Compound & Symmetry & System & Functional & Remark & Result & lab value \\
\hline
SnTi$_3$C$_2$Se$_2$ & No. 156 & - & LAK & - & N(E) within ~0.2 eV of E$_F$ 0.372 states/eV per atom & - \\
ordered Zr$_3$Ge$_{0.5}$Si$_{0.5}$ & No. 187 & - & mTASK & - & N(E) within ~0.2 eV of E$_F$ 0.611 states/eV per atom & - \\
B1 LaS & - & - & LDA & - & N(E) within ~0.2 eV of E$_F$ 0.545 states/eV per atom; G$_{VRH}$ 44.62 GPa; Hill-averaged Young's modulus 115.9 GPa; c$_{11}$ 236.3 GPa; c$_{12}$ 25.71 GPa; c$_{44}$ 22.92 GPa & - \\
D019 Mn$_3$Ga & - & - & PBEsol & - & N(E) within ~0.2 eV of E$_F$ 1.501 states/eV per atom; electron spin polarization in an energy window around E$_F$ 62.22 %; largest atomic spin magnetic moment 1.023 μB & ordered moment = 2.4 μB (D0_19, for Mn) \\
YOs$_2$ & No. 227 & - & PBEsol & - & N(E) within ~0.2 eV of E$_F$ 1.022 states/eV per atom & - \\
1T-PtTe$_2$ & - & +2% biaxial strain in the (0001) plane, other dimensions held & revTPSS & - & N(E) within ~0.2 eV of E$_F$ 0.420 states/eV per atom; Fermi-surface average of v$_F$ 5.123 10⁵ m/s; energy difference ΔE with respect to the unstrained lattice 12.04 meV per atom; average in-plane stress (tensile positive) 3.736 GPa & - \\
TaNbCo$_3$Ni$_3$ & No. 38 & - & rMS-RPBEl & - & N(E) within ~0.2 eV of E$_F$ 0.620 states/eV per atom; electron spin polarization in an energy window around E$_F$ -27.96 %; largest atomic spin magnetic moment 0.631 μB & - \\
AgCu$_8$ & No. 162 & +0.5% uniaxial strain along [1-100] & TM & doubtful: the k-mesh, or the interpolation on it, may be too coarse & N(E) within ~0.2 eV of E$_F$ 0.271 states/eV per atom & - \\
PtTi4Al5 & P4/m & - & vdW-DF-C09 & - & N(E) within ~0.2 eV of E$_F$ 0.600 states/eV per atom & - \\
ScAuIn$_5$ & No. 123 & - & r2SCAN+SOC & - & N(E) within ~0.2 eV of E$_F$ 0.397 states/eV per atom & - \\
BaPdSb & No. 194 & - & r2SCAN+SOC & - & N(E) within ~0.2 eV of E$_F$ 0.794 states/eV per atom & - \\
CrO & No. 131 & - & r2SCAN+rVV10 & not the ground state & N(E) within ~0.2 eV of E$_F$ 0.273 states/eV per atom; Fermi-surface average of v$_F$ 4.861 10⁵ m/s; electron spin polarization in an energy window around E$_F$ -33.05 %; largest atomic spin magnetic moment 3.218 μB & - \\
HfPdMn & No. 107 & - & PBEsol+SOC & not the ground state & N(E) within ~0.2 eV of E$_F$ 0.666 states/eV per atom; largest atomic spin magnetic moment 3.333 μB; maximum magnitude of the site-projected orbital moment 0.026 μB & - \\
ZrTi$_3$Si$_3$Ge & No. 6 & +5.4% shear strain between [100] and [010] & LAK & - & N(E) within ~0.2 eV of E$_F$ 0.357 states/eV per atom & - \\
Mg$_6$Rh$_2$Pt & No. 164 & +2% biaxial strain in the (0001) plane & LDA & - & N(E) within ~0.2 eV of E$_F$ 0.314 states/eV per atom & - \\
V$_4$InC$_2$As & No. 187 & - & r²SCAN & - & N(E) within ~0.2 eV of E$_F$ 0.614 states/eV per atom; G$_{VRH}$ 113.7 GPa; Hill-averaged Young's modulus 281.9 GPa; c$_{11}$ 310.5 GPa; c$_{12}$ 84.28 GPa; c$_{13}$ 131.7 GPa & - \\
LaIr2 & Fd-3m & - & mBEEF & - & N(E) within ~0.2 eV of E$_F$ 0.565 states/eV per atom & - \\
Fe$_3$Co$_4$Mn$_3$ & No. 156 & - & r²SCAN & - & N(E) within ~0.2 eV of E$_F$ 0.914 states/eV per atom; electron spin polarization in an energy window around E$_F$ -67.63 %; largest atomic spin magnetic moment 3.675 μB & - \\
Fe$_3$Pt$_2$ & No. 164 & - & mBEEF & - & N(E) within ~0.2 eV of E$_F$ 0.698 states/eV per atom; electron spin polarization in an energy window around E$_F$ -59.44 %; largest atomic spin magnetic moment 3.289 μB & - \\
Sn2GeTe6 & R-3 & - & vdW-DF-C09 & doubtful & N(E) within ~0.2 eV of E$_F$ 0.533 states/eV per atom & - \\
TiAgCuAl & F-43m & on the lattice of ScAgCuAl & MS1 & - & N(E) within ~0.2 eV of E$_F$ 0.483 states/eV per atom; Fermi-surface average of v$_F$ 4.512 10⁵ m/s & - \\
Ba$_3$YZn$_4$ & No. 123 & - & AM05 & - & N(E) within ~0.2 eV of E$_F$ 0.774 states/eV per atom & - \\
Be$_2$SnGeBi$_4$ & No. 82 & - & SCAN & - & N(E) within ~0.2 eV of E$_F$ 0.082 states/eV per atom & - \\
TiAgZn2 & Fm-3m & - & r²SCAN & - & N(E) within ~0.2 eV of E$_F$ 0.581 states/eV per atom; Fermi-surface average of v$_F$ 3.600 10⁵ m/s; G$_{VRH}$ 46.52 GPa; Hill-averaged Young's modulus 123.4 GPa; c$_{11}$ 147.4 GPa; c$_{12}$ 104.4 GPa & - \\